First-principles data

RPBE on rev-vdW-DF2 geometries gives one Pb atom on a free-standing 1H-TaS₂ monolayer with a top-bottom S vacancy pair at the closest possible separation (remark: the same calculation in r2SCAN+rVV10 missed its lab check; a lower state that displaces an atom of the sheet isn't counted) an E_ads at the most favorable site, referenced to the isolated atom, positive for binding of 3.14 eV and an energy at the global minimum site vs. adatom on the pristine sheet of -0.14 eV.
r2SCAN+rVV10 gives an SnS-type monolayer of GeS (at -1% biaxial strain, relaxed from a polar start) (remark: not checked against measurements) a shortest Ge–S bond length for 5-coordinate Ge of 2.40 angstrom and a longest Ge-S distance for 5-coordinate Ge of 3.43 angstrom.
collision-limit rate theory on ωB97M-V//ωB97X-D3(BJ) gives YCl₃ + Al(CH₃)₃ → Y(CH₃)Cl₂ + Al(CH₃)₂Cl (gas-phase ligand exchange) (remark: not checked against measurements; no saddle was found, and the real rate may be far lower; the pair may be trapped as a complex) a log10 of the upper-bound bimolecular rate constant in cm³/(molecule·s) at 100 °C (high-pressure limit) of -16.8, a log10 of the upper-bound bimolecular rate constant in cm³/(molecule·s) at 200 °C (high-pressure limit) of -14.9, a log10 of the upper-bound bimolecular rate constant in cm³/(molecule·s) at 300 °C (high-pressure limit) of -13.6 and a log10 of the upper-bound bimolecular rate constant in cm³/(molecule·s) at 400 °C (high-pressure limit) of -12.7.
PBEsol on HSE06 geometries predicts that the Sb(N) defect in β-Si₃N₄ (charge -3, spin 1/2, on the N site with 3 Si at a mean 1.74 Å, about C1 symmetry, nucleus: Si with 3 N at 1.78 to 1.84 Å and 1 Sb at 2.49 Å, 2.49 Å from the atom with the most spin) (remark: this charge is never the stable one) has a site spin magnetisation (Voronoi-cell integration) of 0.143 electrons.
transition-state theory on r2SCAN+rVV10 predicts that TaCl5 adsorbed on a full inhibitor layer of (dimethylamino)trimethylsilane (bound by SiMe3(NMe2) + H* → SiC3H9* + C2H7N; 2.8 per nm²) on amorphous SiO2 with 4.1 OH per nm² (1.45 nm² cell, gas at 10 Pa) (remark: not checked against measurements; one patch of a glass that a learned potential made; the slab has a lower form; with estimated vibrations) has a log10(equilibrium coverage) of the molecularly adsorbed species at 400 °C, as a fraction of sites and with reactions neglected of -9.8.
r2SCAN+rVV10//rev-vdW-DF2 gives the formation of MoNF₅* and H* from Mo(NH)F₅* on the Mo/N-terminated β-Mo₂N(001) slab (remark: this method puts whole depositions too far uphill; may include the slab's own magnetism) a ΔE_rxn (species adsorbed separately) of -0.68 eV.
PBEsol ΔSCF on r2SCAN+rVV10 geometries predicts that a Si atom (bonded to 4 O) of intact adsorbed Si(OEt)4 on pristine Ru(0001) (adsorbate coverage of 0.99 per nm²) (remark: its lab check passed, but had no case like this; the hole is probably overscreened in this small cell) has a Si 2p3/2 core-level binding energy relative to EF (calibrated against one experimental peak) of 103.19 eV.
B2GP-PLYP-D3(BJ)//ωB97X-D3(BJ) gives gaseous RhCl2⁺ (quintet, cation of: rhodium dichloride) (remark: a ground state's spin is unsure) a quintet-to-triplet electronic energy change of 0.13 eV.
PBE0-D3(BJ)//ωB97X-D3(BJ) gives the gas-phase ion-pair formation e⁻ + tBuNH2 → (CH3)2CNH2⁺ + CH3⁻ + e⁻ (parent molecule: tert-butylamine) (remark: not checked against measurements) a thermochemical onset at 0 K of 8.65 eV.
HSE06 (relaxed in HSE06) gives the O-site Cl dopant in amorphous InGaZnO (In/Ga/Zn = 4/2/3) (EF = E_CBM, chemical potentials from ½Cl₂ and ½O₂, O site with bonds of 1.82 Å to Ga, 1.97 and 2.02 Å to Zn and 2.26 Å to In before substitution) (remark: a learned potential made the glass; not checked against measurements; one site in one model; includes a lasting rearrangement of the glass) a defect formation energy E^f[X^q] for q = +1 of 1.97 eV and a defect formation energy E^f[X^q] for q = -1 of 3.44 eV.
transition-state theory on HSE06-D3(BJ)//r2SCAN+rVV10 predicts that the reaction Si2H6(g) + Cl* → SiH3* + SiH3Cl(g) (exchange with a surface group; the two bonds swap partners) at a surface Ge atom next to Si on Cl-covered Si(001)-2×1 (2.36 nm² cell) (remark: not checked against measurements) has a log10 r (r in s⁻¹ per free site), from the gas phase at 1 Torr and 400 °C of -12.7, a log10 r (r in s⁻¹ per free site), from the gas phase at 1 Torr and 600 °C of -9.4, a log10 r (r in s⁻¹ per free site), from the gas phase at 1 Torr and 800 °C of -7.3, a log10 r (r in s⁻¹ per free site), from the gas phase at 1 Torr and 1000 °C of -5.9, a log10 k (s⁻¹) for barrier crossing from the adsorbed state, 400 °C of -4.9 and a log10 k (s⁻¹) for barrier crossing from the adsorbed state, 600 °C of -1.3.
RPBE//rev-vdW-DF2 gives CHCN on the (111) surface of copper (remark: the same calculation in rev-vdW-DF2 missed its lab check) an E_f [CH₄(g)/NH₃(g)/H₂(g) reference] of 5.45 eV.